amorphous InGaZnO4 (cooled at 270 K/ps), O atom (bonded to 2 In and 1 Ga at 1.89 to 2.19 Å), defect-free, quenched sample 4; r²SCAN with semicore states (remark: such values missed their lab check; a learned potential made the glass); ¹⁷O quadrupole coupling constant (C_Q): 4.85 MHz